Within PBE0-D3(BJ)//ωB97X-D3(BJ), the gas-phase dissociative ionization e⁻ + RuCp(allyl) → Ru(allyl) + Cp⁺ + 2 e⁻ (remark: not checked against measurements) is found to have a reaction threshold energy from thermochemistry at 0 K of 12.53 eV.

Br in place of one Ta atom 3.3 Å below the N-terminated ε-TaN(10-11) surface was studied in rev-vdW-DF2, where its perpendicular height of bromine measured from the outermost atoms of the clean surface equals -2.74 Å, its deviation of the bromine atom from the regular lattice position equals 0.67 Å, its shortest Br–N distance equals 2.40 Å, its shortest Br–Ta distance equals 2.43 Å, its net Bader charge of Br equals -0.32 e and its maximum displacement of the host atoms equals 0.36 Å.